Calculations on Nb incorporated on the Zr sublattice in orthorhombic Cs2ZrSe3 (Cmcm) (1 out of 4) with r2SCAN+D3(BJ) yield a net magnetic moment of the simulation cell (spin only) of 1 Bohr magnetons and a largest local spin magnetic moment μ_spin of 0.621 Bohr magnetons.
With optPBE-vdW, we obtain for a (110)-oriented surface of tetragonal TaNb2Al (P4/mmm) (slab thickness = 7.2 Å) (remark: doubtful: it includes the strain energy of another functional's geometry) a surface energy γ of 2.22 J/m2.
Calculations on S substituting for Te (3-fold site) in AgTe3I (Pmna) (1 in 24) with HSE06 yield a calculated largest spacing between adjacent energy levels near the Fermi level of 1.711 eV and a calculated ε(lowest unoccupied) − ε(highest occupied) of 1.711 eV.
Calculations on Mn incorporated on the Fe sublattice (site 2 of 2) in tetragonal Fe4CoNi15 (P4/mmm) (25% Mn doping) with r2SCAN yield an average DOS within approximately ±0.4 eV of the Fermi level of 0.666 states/eV per atom, a spin polarization near the Fermi level of -58.22 %, a net magnetic moment of the simulation cell (spin only) of 25.65 Bohr magnetons and a largest local spin magnetic moment μ_spin of 3.653 Bohr magnetons.
Calculations on cubic NiHg4 (Im-3m) with r2SCAN yield a unit-cell parameter a of 6.076 Å. Experimentally, NiHg4 (Im-3m) has a = 6.016 Å (bcc).
With PBEsol, we obtain for monoclinic PbHf2ZrO7 (P2_1/m) an orientationally averaged effective hole mass (harmonic average) of 2.157 m_e and an alloy formation enthalpy from the P21/m parent compounds PbZr3O7 and PbHf3O7 of -1.196 meV atom⁻¹.
Calculations on As substituting for S (next to 1 Sb) in Rb2Ba3Cu2Sb2S10 (P-1) (1 in 20) with SevenNet-l3i5 (machine-learned potential) yield a ΔE_sub of 1.84 eV.
With TM, we obtain for a neutral Si vacancy (next to 6 Cu, 2 Hf and 1 Ti) in Hf2TiCu4Si4 (C2/m) (33-atom cell, from the pure elements) (remark: doubtful: it includes the strain energy of another functional's geometry) an energy of formation of 2.46 eV.
Calculations on a (101)-oriented surface of tetragonal MgSc3Au2 (P4/mmm) (slab thickness = 13.0 Å) with PBEsol yield an average DOS within approximately ±0.2 eV of the Fermi level of 1.077 states/eV per atom.
With PET-OMat-S (machine-learned potential), we obtain for Sr substituting for Zr in Ruddlesden-Popper Ba2ZrO4 (I4/mmm) (1 in 5) a ΔE_sub of 7.65 eV.
With vdW-DF3-opt1, we obtain for Au incorporated on the Si sublattice in tetragonal Co2ZrSi2 (I4/mmm) (1 out of 10) an average DOS within approximately ±0.4 eV of the Fermi level of 0.623 states/eV per atom.
With r2SCAN+rVV10, we obtain for triclinic PtTeS4 (P-1) a Voigt–Reuss–Hill shear modulus of 19.33 GPa, an E_Hill of 49.51 GPa and a polycrystalline Poisson's ratio ν (Hill average) of 0.280.
With PBEsol, we obtain for cubic Sr4Sb3 (I-43d) an average DOS within approximately ±0.4 eV of the Fermi level of 0.732 states/eV per atom.
With PBEsol, we obtain for Be substituting for Pd (site 2 of 2) in TiAl3-type Pd3In (I4/mmm) (1 in 24) a ΔE_sub of 0.48 eV.
Calculations on CaFeTaO5 (C2/c) with N12 yield a calculated largest spacing between adjacent energy levels near the Fermi level of 1.070 eV and a calculated ε(lowest unoccupied) − ε(highest occupied) of 1.070 eV.
With MACE-MPA-0 (machine-learned potential), we obtain for tetragonal Ti8AgAuGa6 (I4/mmm) a bulk modulus B0 of 128 GPa.
With LDA, we obtain for a neutral missing Au atom in orthorhombic Ca3Pd2Au (Cmmm) (24-atom cell, μi = μi(pure element)) (remark: doubtful: it includes the strain energy of another functional's geometry) an energy of formation of 1.66 eV.
With PBEsol, we obtain for a (100)-oriented surface of monoclinic Fe10Si (C2/m) (slab thickness = 9.9 Å) a magnetic moment of 2.11 μ_B/atom.
With HSE06, we obtain for a neutral missing Te atom (site 1 of 4) in monoclinic Mg3Zn5Se4Te4 (Pm) (supercell size: 32 atoms) an average outward displacement of the defect's nearest neighbors of -0.269 Å and a greatest distance moved by any host atom of 0.965 Å.
Calculations on Cd2OS (I-42d) with r2SCANh yield a calculated band gap of 1.25 eV.
With r2SCAN+SOC, we obtain for the (11-20) surface of Hf2ZrSiC4 (P3m1) (3.5 Å film) (remark: doubtful: it includes the strain energy of another functional's geometry) a surface energy γ of 1.65 J/m2.
With HSE06+D3(BJ), we obtain for a neutral W-on-Ta antisite defect (site 2 of 2) in orthorhombic Ta2NbWS8 (Pmm2) (supercell size: 24 atoms) an average DOS within approximately ±0.4 eV of the Fermi level of 0.358 states/eV per atom.
With HSE06, we obtain for a (100)-oriented surface of orthorhombic Nb2WMo4 (Fmm2) (slab thickness = 6.3 Å) (remark: doubtful: it includes the strain energy of another functional's geometry) a surface energy γ of 3.58 J/m2.
With PET-OMAD-S (machine-learned potential), we obtain for orthorhombic Cd2Pt2SiGe (Pmc2_1) (remark: doubtful: it relaxed to a cell whose proportions differ from the given one's by over 8%) a shear sound speed (polycrystalline) of 1.594 km/s and a Debye temperature ΘD from the average sound velocity of 208.8 K.
Calculations on In incorporated on the Ge sublattice in tetragonal MgGeAs2 (I-42d) (1 out of 8) with vdW-DF (remark: doubtful: it includes the strain energy of another functional's geometry) yield a ΔE_sub of 0.25 eV.
With HSE06+D3(BJ), we obtain for Cu incorporated on the Ti sublattice in monoclinic ordered Zr0.5Ti0.5Te2 (P2/m) (1 out of 4) an average DOS within approximately ±0.4 eV of the Fermi level of 0.317 states/eV per atom.
Calculations on CaMgTeSO8 (P3m1) with PBEsol (remark: doubtful) yield an orientationally averaged effective hole mass (harmonic average) of 3.508 m_e.
With PBEsol, we obtain for a neutral missing Al atom in monoclinic Ca6ZnAl (C2/m) (supercell size: 32 atoms) an average DOS within approximately ±0.4 eV of the Fermi level of 0.951 states/eV per atom.
Calculations on HfTi5N6 (P4/mmm) with HSE06 yield an average DOS within approximately ±0.4 eV of the Fermi level of 0.325 states/eV per atom.
With PBEsol, we obtain for a neutral missing Sc atom in tetragonal Sr3Sc2Cu2O5Se2 (I4/mmm) (28-atom cell, μi = μi(pure element)) an energy of formation of 11.38 eV.
Calculations on a (101)-oriented surface of tetragonal ScTi2Ga4 (I4/mmm) (slab thickness = 12.5 Å) with r2SCAN+SOC (remark: doubtful: it includes the strain energy of another functional's geometry) yield a surface energy γ of 1.52 J/m2.
With PBEsol, we obtain for monoclinic Pd4CuIn (C2/m) an average DOS within approximately ±0.4 eV of the Fermi level of 0.595 states/eV per atom.